Simulation summary

* gas-phase dissociative ionization e⁻ + MnMe(CO)4 → MnMe(CO)3 + CO⁺ + 2 e⁻: B2GP-PLYP-D3(BJ)//ωB97X-D3(BJ) (remark: not checked against measurements; a ground state's spin is unsure) thermochemical threshold at 0 K 15.75 eV
* gas-phase dissociative electron attachment e⁻ + dmbd → CH3C(CH2)C(CH2)2⁻ + H, parent molecule: 2,3-dimethyl-1,3-butadiene: r2SCAN-D4//ωB97X-D3(BJ) (remark: not checked against measurements) thermochemical threshold at 0 K 3.07 eV
* the gas-phase dissociative ionization e⁻ + CrOBr → CrO + Br⁺ + 2 e⁻: r2SCAN-D4//ωB97X-D3(BJ) (remark: not checked against measurements) thermochemical threshold at 0 K 15.61 eV
* the gas-phase dissociative electron attachment e⁻ + AuCl(N2) → Au(N2) + Cl⁻: B2GP-PLYP-D3(BJ)//ωB97X-D3(BJ) (remark: not checked against measurements; a ligand is only loosely held, with no true bond) thermochemical threshold at 0 K 0.57 eV
* gas-phase ion-pair formation e⁻ + HfCl3(OSiMe3) → HfCl2(OSiMe3)⁺ (rearranged) + Cl⁻ + e⁻: PBE0-D3(BJ)//ωB97X-D3(BJ) (remark: not checked against measurements) thermochemical threshold at 0 K 8.18 eV
* PH⁻ + CF₃ channel of dissociative attachment to PH(CF₃) in the gas phase: B2GP-PLYP-D3(BJ)//ωB97X-D3(BJ) (remark: not checked against measurements) thermochemical threshold at 0 K 1.85 eV
* gas-phase dissociative electron attachment e⁻ + B(CH2SiMe3)Cl2 → B(CH2SiMe3)Cl + Cl⁻: ωB97M-V//ωB97X-D3(BJ) (remark: not checked against measurements) thermochemical threshold at 0 K 1.73 eV
* dissociative electron attachment to gas-phase SiCl producing Si⁻ and Cl: r2SCAN-D4//ωB97X-D3(BJ) (remark: not checked against measurements) thermochemical threshold at 0 K 2.92 eV
* gas-phase dissociative ionization e⁻ + SiEtF → SiEt + F⁺ + 2 e⁻: B2GP-PLYP-D3(BJ)//ωB97X-D3(BJ) (remark: not checked against measurements) thermochemical threshold at 0 K 23.61 eV
* gas-phase dissociative ionization e⁻ + ZnH(OtBu) → ZnH + OtBu⁺ (rearranged) + 2 e⁻: r2SCAN-D4//ωB97X-D3(BJ) (remark: not checked against measurements) thermochemical threshold at 0 K 9.58 eV
* WF₅⁻ + CF₃ channel of dissociative attachment to W(CF₃)F₅ in the gas phase: PBE0-D3(BJ)//ωB97X-D3(BJ) (remark: not checked against measurements) thermochemical threshold at 0 K -0.57 eV
* dissociative electron attachment to gas-phase BCl₂(O₂CH) yielding Cl⁻ and BCl(O₂CH): ωB97M-V//ωB97X-D3(BJ) (remark: not checked against measurements) thermochemical threshold at 0 K 0.82 eV
* the gas-phase ion-pair formation e⁻ + ZnCl2(OH2) → ZnCl2⁻ + H2O⁺ + e⁻: B2GP-PLYP-D3(BJ)//ωB97X-D3(BJ) (remark: not checked against measurements) thermochemical threshold at 0 K 11.93 eV
* gas-phase dissociative electron attachment e⁻ + Al(vinyl) → Al + C2H3⁻: ωB97M-V//ωB97X-D3(BJ) (remark: not checked against measurements) thermochemical threshold at 0 K 2.79 eV
* gas-phase dissociative ionization e⁻ + GaMe2(vinyl) → GaMe2 + C2H3⁺ + 2 e⁻: ωB97M-V//ωB97X-D3(BJ) (remark: not checked against measurements) thermochemical threshold at 0 K 12.07 eV
* the gas-phase dissociative ionization e⁻ + ReO3(NH2) → ReO2(NH2) + O⁺ + 2 e⁻: CCSD(T)//ωB97X-D3(BJ) (remark: not checked against measurements; some of this molecule's thresholds have a large triples correction) thermochemical threshold at 0 K 19.28 eV
* the gas-phase ion-pair formation e⁻ + [GaH3]2 → GaH3⁺ (as loosely held pieces) + GaH3⁻ + e⁻: r2SCAN-D4//ωB97X-D3(BJ) (remark: not checked against measurements) thermochemical threshold at 0 K 10.88 eV
* dissociative electron attachment to gas-phase TeO₂F₂ yielding F⁻ and TeO₂F: ωB97M-V//ωB97X-D3(BJ) (remark: not checked against measurements; unsure, as CCSD(T) disagrees) thermochemical threshold at 0 K 0.00 eV
* gas-phase ion-pair formation e⁻ + BF3(OMe2) → BF3⁻ + Me2O⁺ + e⁻: CCSD(T)//ωB97X-D3(BJ) (remark: not checked against measurements) thermochemical threshold at 0 K 11.17 eV
* dissociative electron ionisation of an isolated SiH₂ molecule giving neutral SiH, H⁺ and 2 outgoing electrons: CCSD(T)//ωB97X-D3(BJ) (remark: not checked against measurements) thermochemical threshold at 0 K 16.84 eV
* dissociative electron attachment to gas-phase PF₄ yielding F⁻ and PF₃: B2GP-PLYP-D3(BJ)//ωB97X-D3(BJ) (remark: not checked against measurements) thermochemical threshold at 0 K -1.00 eV
* gas-phase dissociative ionization e⁻ + TiF4(thf) → TiF3(thf)⁺ + F + 2 e⁻, thf: tetrahydrofuran: r2SCAN-D4//ωB97X-D3(BJ) (remark: not checked against measurements) thermochemical threshold at 0 K 12.07 eV
* the gas-phase ion-pair formation e⁻ + GeMe2(SiH3) → GeMe2⁺ + SiH3⁻ + e⁻: r2SCAN-D4//ωB97X-D3(BJ) (remark: not checked against measurements) thermochemical threshold at 0 K 8.45 eV
* gas-phase dissociative ionization e⁻ + MoCp2(OH)2 → MoCp2(OH)⁺ + OH + 2 e⁻: B2GP-PLYP-D3(BJ)//ωB97X-D3(BJ) (remark: not checked against measurements) thermochemical threshold at 0 K 8.52 eV